When NaLaZr₂O₆ (#123) is calculated with MACE-MPA-0 (machine-learned potential), the shear modulus (VRH average) is 69.29 GPa, the E_VRH is 182.5 GPa, the C11 is 295.8 GPa, the C12 is 82.25 GPa, the C13 is 105.8 GPa and the C33 is 322.5 GPa.